Simulation summary

* amorphous phase of InGaZnO₄ (3 K/ps quench), Ga atom (bonded to 4 O; 3.44 Å from the defect) at interstitial H (charge -1; as a hydroxyl; nearest metals In at 2.3 Å, Ga at 2.5 Å, In at 2.5 Å, Ga at 2.8 Å and Zn at 3.0 Å): LAK on r²SCAN geometries (remark: such values missed their lab check; a learned potential made the glass; metals trap two of the electrons, and in HSE06 such forms are almost never as stable as charge +1) quadrupole interaction constant C_Q of the ⁷¹Ga nucleus 20.4 MHz